DFT results

According to DFT-PBEsol, the band of the symmetric B-H stretch of BH2 bonded to two Si (one mode per cell) at the reacting site after the step BH3(g) + H* → BH2* + H2(g) (at a surface Si atom) on Si(001)-(2×1):H surface (computational cell 2.4 nm² in area) (remark: not checked against measurements; the product may have lower forms; rough, from few k-points) has an infrared intensity (per cell, summed over both in-plane directions) of 4.4 km/mol.